Simulation summary

- ZrNb2Al [P4/mmm]: optB88-vdW (remark: doubtful) Fermi velocity averaged over the Fermi surface 3.343 10⁵ m/s
- Cd5S4Te [I-4m2]: PBEsol cell volume per atom 26.4 Å³ per atom